Compound	Symmetry	System	Theory	Remark	Result
the aqueous reaction HF + SiF(OH)3 → H2O + SiF2(OH)2	-	undissociated molecules at 1 mol/L in pure water, no explicit solvent	ωB97M-V/SMD//B3LYP-D4	checked against only a few measurements; the continuum hydrates HF too weakly	reaction free energy at 25 °C -28.8 kJ/mol; electronic energy change of the reaction -37.9 kJ/mol
a-InGaZnO₄ cooled at a rate of 3 × 10¹² K/s	-	O atom (bonded to 1 Ga and 2 Zn; to 1 In, 1 Ga and 2 Zn without the defect; 3.56 Å from the defect) at interstitial H (charge -1; as a hydroxyl; nearest metals In at 2.5 Å, In at 2.5 Å, In at 2.7 Å, Zn at 2.8 Å and Zn at 2.8 Å)	r2SCAN	such values missed their lab check; a learned potential made the glass; it may ionize in a larger cell; metals trap two of the electrons, and in HSE06 such forms are almost never as stable as charge +1; includes a lasting rearrangement of the glass	¹⁷O quadrupole coupling constant (C_Q) -6.02 MHz; η (EFG) 0.73
vitreous MgAl₂O₄	-	reaction Mg-O + H2O → Mg-OH + H-O of one molecule with one Mg-O bond, for one 2.27 Å bond chosen for a low-energy transition state, attacked Mg bonded to 5 O, leaving O bonded to 2 Al and 2 Mg at 86°, 89° and 127° to that bond	rev-vdW-DF2 on r2SCAN+rVV10 geometries	the same calculation in r2SCAN+rVV10 missed its lab check on reaction energies; a learned potential made the glass; other bonds change too; the search is unsure in glasses with a metal	reaction energy relative to the gas-phase molecule and the pristine glass (negative = exothermic) -0.50 eV
reaction Ru(tmm)(CO)3(g) + SiH3CH3(g) → RuSi(s) + 5/3 CH3CCH(g) + 3 CO(g) + 8/3 H2(g)	-	tmm: trimethylenemethane	rev-vdW-DF2	this method missed its lab check, putting depositions too far uphill	reaction energy (electronic) 4.41 eV; reaction free energy at 200 °C with each gas at 1 bar 0.32 eV; reaction free energy at 300 °C with each gas at 1 bar -0.42 eV; reaction free energy at 400 °C with each gas at 1 bar -1.16 eV
clean ruthenium (0001) surface	-	inhibitor layer of phenylphosphonic acid (bound by PhPO3H2 → PC6H6O3* + ½ H2), surface cell area 1.57 nm²	RPBE//r2SCAN+rVV10	r2SCAN+rVV10 missed its lab check on layers' densities and losses	ΔE per molecule added, θ = 0 → 0.6 nm⁻² -1.42 eV; ΔE per molecule added, θ = 0.6 → 1.3 nm⁻² -1.10 eV; ΔE per molecule added, θ = 1.3 → 1.9 nm⁻² -0.81 eV; ΔE per molecule added, θ = 1.9 → 2.5 nm⁻² 0.74 eV
α-Al2O3	R-3c	interstitial Al, charge -2, spin 1/2, about C3 symmetry, nucleus: Al with 3 O at 1.89 Å, part of the defect and with the most spin	HSE06	the state is in doubt	²⁷Al quadrupolar coupling constant -30.9 MHz; quadrupole asymmetry parameter 0.00; net spin within the atom's Voronoi cell 0.326 electrons; Ns↑ − Ns↓ in the atom's PAW sphere 0.049 electrons; local p-channel spin population (PAW-sphere projection) 0.115 electrons; d-projected spin magnetization within the atom's PAW sphere 0.024 electrons
Mg-doped wurtzite ZnO with Mg on 25% of cation sites, confined to alternate (0001) planes	-	σ = 0, Zn₃₆Mg₁₂O₄₈ supercell	r2SCAN+rVV10	not checked against measurements	c-axis longitudinal acoustic velocity with piezoelectric stiffening 6.76 km s⁻¹
gaseous TiF3	-	name: titanium trifluoride	binary-encounter-Bethe (BEB) theory on Hartree-Fock orbitals with an ωB97M-V threshold	not checked against measurements; Hartree-Fock's electronic state may differ from DFT's	total electron-impact ionization cross section at 10 eV 0.00383 Å²; total electron-impact ionization cross section at 12 eV 0.0660 Å²; total electron-impact ionization cross section at 15 eV 0.157 Å²; total electron-impact ionization cross section at 20 eV 0.677 Å²; total electron-impact ionization cross section at 30 eV 2.40 Å²; total electron-impact ionization cross section at 50 eV 4.27 Å²
calcium monosilicide	Cmcm	stoichiometric compound	r2SCAN + transition-state theory with r2SCAN vibrations	this method missed its lab check on diffusion in compounds; uses lower magnetic states in which it wasn't relaxed; a lower path may exist	Arrhenius activation energy of the c-axis mass-transport diffusion coefficient of Ca (not the tracer coefficient) at 300 °C 2.67 eV; base-10 logarithm of the net-transport diffusion coefficient of calcium along [001], as distinct from its tracer value, in cm²/s at 100 °C -36.9; base-10 logarithm of the net-transport diffusion coefficient of calcium along [001], as distinct from its tracer value, in cm²/s at 300 °C -24.3; base-10 logarithm of the net-transport diffusion coefficient of calcium along [001], as distinct from its tracer value, in cm²/s at 400 °C -20.8; frequency factor D0 for net transport of calcium along c, as distinct from tracer diffusion 0.2 cm²/s; activation volume for net-transport (non-tracer) diffusion of Ca along the c axis 1.31 atomic volumes
the gas-phase dissociation Sn(OtBu)3⁻ → Sn(OtBu)2⁻ + OtBu	-	-	ωB97M-V//ωB97X-D3(BJ)	not checked against measurements	fragmentation energy at 0 K 3.79 eV
clean TiN(100)	-	full inhibitor layer of butanal (bound by butanal → C4H7O* + ½ H2), 1.78 nm² supercell, coverage of 5.6 molecules/nm²	r2SCAN+rVV10	-	Φ 3.60 eV
amorphous-phase Ga₂O₃	-	O atom (bonded to 3 Ga; 2.30 Å from the defect) at an O vacancy (charge 0; the missing O was bonded to 4 Ga; nearest metals Ga at 1.5 Å, Ga at 1.8 Å, Ga at 2.3 Å, Ga at 2.3 Å and Ga at 3.4 Å)	LAK on r2SCAN geometries	such values missed their lab check; a learned potential made the glass; the sign means little, as η is near 1	¹⁷O quadrupole coupling constant (C_Q) -5.02 MHz
H_i near the interface of nitrided SiO₂ with polar-face 4H-SiC	-	in amorphous SiO₂, 3.5 Å from interface 1 (nitrided SiO₂ on Si-face 4H-SiC(0001)), bonded to 1 C for q = +1 and 1 Si for q = -1	HSE06	one site in one model; its depth differs with its charge; this method missed its lab check	(+1/-1) charge transition level above the VBM of 4H-SiC 2.88 eV; EC − ε(+1/-1) of 4H-SiC 0.26 eV; +1/-1 CTL referenced to the VBM of amorphous SiO₂ 5.40 eV; conduction band minimum of amorphous SiO₂ minus the (+1/-1) charge transition level 2.07 eV
La substituting for Hf at the 180° domain wall on (110) in ferroelectric orthorhombic (Pca2_1) Hf₀.₅Zr₀.₅O₂	-	with the tetragonal pattern reversed and the polar layers in register, cations ordered in planes that alternate along c, charge -1, defect at (0, 0, 0) of the non-polar parent's cell, one defect per 74 Å² of wall, wall moving with oxygen crossing the cation plane	r2SCAN+rVV10	not checked against measurements; depends on the cell's width	pristine-wall migration barrier for the same area of wall 0.245 eV
a-InGaZnO (In:Ga:Zn = 2:1:3)	-	O atom (bonded to 2 In and 1 Ga; 3.99 Å from the defect) at an O vacancy (charge +2; the missing O was bonded to 1 In, 1 Ga and 2 Zn; nearest metals Zn at 2.1 Å, Zn at 2.1 Å, In at 2.4 Å, Ga at 2.6 Å and In at 3.0 Å)	r2SCAN	such values missed their lab check; a learned potential made the glass	¹⁷O quadrupole coupling constant (C_Q) 4.40 MHz; η (EFG) 0.39
gas-phase reaction LaCl2 → LaCl + Cl	-	-	CCSD(T)//PBE0-D3(BJ)	not checked against measurements; a ground state's spin is unsure	BDE_298 483.5 kJ/mol
nonpolar o-phase (Pbcn) Hf₀.₅Zr₀.₅O₂ (001) film with 6 layers of metal ions and vacuum on both sides	-	indexing cell: 5.0 × 5.7 × 5.2 Å, cation order: alternating Hf/Zr planes, H₂O coverage: 1 per 28 Å² cell on each face	LDA on r2SCAN+rVV10 geometries	not checked against measurements	excess energy over the bulk monoclinic (P21/c) polymorph and free H₂O molecules at 0 K 374.7 meV per cation; E(parent bulk) − E(monoclinic P21/c bulk) 194.3 meV per cation
hydroxylated monoclinic ZrO2(-111), with 4.5 bridging OH per nm²	-	reaction O-H* + Ru(dmpd)2 → O-Ru(dmpd)* + Hdmpd (Ru(dmpd)2 = bis(2,4-dimethylpentadienyl)ruthenium), 1.33 nm² cell, gas at 10 Pa	transition-state theory on HSE06-D3(BJ)//r2SCAN+rVV10	r2SCAN+rVV10 missed its lab check on sticking probabilities	Arrhenius Ea of the reaction from the adsorbed state at 250 °C 1.53 eV; log10 of the forward rate constant from the adsorbed state (s⁻¹) at 250 °C -2.5; log10(k_rev/s⁻¹) at 250 °C 4.7; log10 of the reactive sticking coefficient at 250 °C -8.5
surface-hydroxylated anatase TiO₂(001) (4.7 OH_t/nm²)	-	F atom (in F5Mo; bonded to Mo; one of 3 alike) of reacted MoF6 (split into F5MoO (with O from the slab, on Ti) and F (on Ti)), at a coverage of 0.78/nm²	r2SCAN ΔSCF on r2SCAN+rVV10 geometries	not checked against measurements; the real surface's full reconstruction is left out; other products may be lower; less sure, as electrons probably drifted into a level that the hole pulls down	chemical shift ΔEb of the fluorine 1s binding energy relative to fluorine bonded to molybdenum in MoF₆ vapour -1.65 eV; final-state contribution to the F 1s core-level shift relative to F bonded to Mo in gas-phase MoF₆ -1.17 eV
oxygen interstitial (O_i) in a-In-Ga-Zn-O with In:Ga:Zn = 3:1:2	-	averaged over sites	r2SCAN	a learned potential made the glass; not checked against measurements, and a related check on crystals missed; the RPA puts such levels lower in energy	(0/2-) charge transition level below the CBM 0.58 eV
clean tungsten (110) surface	-	reaction HfCp2Me2 → Hf(C5H5)2Me* + Me* (HfCp2Me2 = bis(cyclopentadienyl)dimethylhafnium), surface cell area 1.13 nm²	rev-vdW-DF2//r2SCAN+rVV10	r2SCAN+rVV10 missed its lab check on barriers; the adsorbed molecule has a nearly broken bond	activation barrier from the adsorbed state 1.92 eV
clean copper (110) surface	-	tetrakis(dimethylamido)hafnium adsorbed on a full inhibitor layer of butanethiol (bound by BuSH → C4H9S* + ½ H2; 5.6 per nm²), surface cell area 1.08 nm²	transition-state theory on optB88-vdW//r2SCAN+rVV10	not checked against measurements; with estimated vibrations	log10(k_des/s⁻¹) for molecular desorption at 150 °C 11.1; log10(k_des/s⁻¹) for molecular desorption at 250 °C 12.6
amorphous In-Ga-Zn oxide (In:Ga:Zn = 2:1:1)	-	In atom (bonded to 6 O at 2.07 to 2.33 Å), defect-free, quenched sample 2	HSE06 on r2SCAN geometries	such values missed their lab check, which had only other elements; a learned potential made the glass	¹¹⁵In quadrupolar coupling constant C_Q 208 MHz
gas-phase reaction Hf(OEt)4 + H2O → Hf(OH)(OEt)3 + EtOH	-	-	ωB97M(2)//PBE0-D3(BJ)	not checked against measurements	ΔrH(298 K) 11.8 kJ/mol
decomposition of adsorbed CH₂N to adsorbed CH₂ and adsorbed N on silicon-terminated HfSi(210) (indexed with b < c < a)	-	-	rev-vdW-DF2	this method missed its lab check	activation energy from the adsorbed reactant 1.64 eV
wz-GaN:Ca,Hf with 25% Ca and 25% Hf as percentages of all cation sites	-	zero pressure, one Ga₂₄Ca₁₂Hf₁₂N₄₈ SQS	HSE06	not checked against measurements	a-axis lattice parameter 3.457 angstrom; lattice constant c 5.310 angstrom
the gas-phase dissociative ionization e⁻ + W(tBu)F5 → WF5 + tBu⁺ + 2 e⁻	-	-	r2SCAN-D4//ωB97X-D3(BJ)	not checked against measurements	thermochemical threshold Eth(0 K) 8.62 eV
adsorbate-free Rh(111)	-	C atom (bonded to O and 2 C, and to Rh of the surface) of intact adsorbed acetone, at a coverage of 1.01/nm²	r2SCAN ΔSCF on r2SCAN+rVV10 geometries	not checked against measurements	core-level C 1s binding-energy shift (relative to C bonded to O and 2 C in gaseous acetone, after adding the adsorbate-free surface's work function) -3.77 eV; initial-state part of the C 1s shift (relative to C bonded to O and 2 C in gaseous acetone, after adding the adsorbate-free surface's work function) 0.33 eV; final-state (screening) part of the C 1s shift (relative to C bonded to O and 2 C in gaseous acetone, after adding the adsorbate-free surface's work function) -4.10 eV
TiAl thermal ALD (TiBr₄ → Al(CH₃)₃) on Al-terminated gamma-TiAl(110)	-	doses: 10 Pa for 2 s then 100 Pa for 10 s, with 5 s purges	a mean-field microkinetic model on optB88-vdW//rev-vdW-DF2 (worse than guessing on published processes)	this model missed its lab check; saturation is unsure, as dense layers rebuild the surface; no growth of TiAl, with solid C favoured; that may be false, as this functional puts deposition too far uphill; not yet steady	net growth per cycle (GPC) of Al at 400 °C 0.067 atoms/nm²; net growth per cycle (GPC) of Ti at 400 °C 0.00 atoms/nm²
vitreous HfSiO₄	-	reaction Hf-O + NH3 → Hf-NH2 + H-O of one molecule with one Hf-O bond, for cleavage of one 1.93 Å bond selected for a low transition-state energy, where the attacked Hf has 6 O neighbors and the departing O has 2 Hf neighbors, with an Hf–O–Hf angle of 144°	PBE0-D3(BJ) on r2SCAN+rVV10 geometries	barely checked against measurements; a learned potential made the glass; other bonds change too; probably about 0.2 eV too low, to judge by coupled cluster on molecules; the search is unsure in glasses with a metal; the attacked bond doesn't fully break	relative TS energy ΔETS (w.r.t. the gas-phase reactant and guest-free glass) -0.23 eV
isolated neutral Tl–Bi atom pair	-	zero of energy at infinitely separated atoms, lowest electronic state obtained	scalar-relativistic MP2	not checked against measurements; less sure, as one determinant describes the pair poorly	pair potential V(r) at r = 0.9 Å 701.3 eV
gaseous SiMe2(nPr)	-	name: dimethyl(propyl)silicon	binary-encounter-Bethe (BEB) theory on Hartree-Fock orbitals with an ωB97M-V threshold	not checked against measurements	total electron-impact ionization cross section at 50 eV 16.9 Å²; total electron-impact ionization cross section at 70 eV 17.6 Å²; total electron-impact ionization cross section at 100 eV 16.9 Å²; total electron-impact ionization cross section at 200 eV 13.1 Å²; total electron-impact ionization cross section at 500 eV 7.54 Å²; total electron-impact ionization cross section at 1000 eV 4.53 Å²